DFT results

According to SevenNet-l3i5 (machine-learned potential), Sc6PdSi2 (P-62m, no. 189) has an elastic constant C44 of 39.58 GPa, a polycrystalline Poisson's ratio ν (Hill average) of 0.370, a polycrystalline longitudinal elastic wave velocity v_l of 5.647 km/s, a transverse sound velocity v_t of the polycrystalline aggregate of 2.567 km/s and a Debye characteristic temperature from elastic data of 314.0 K.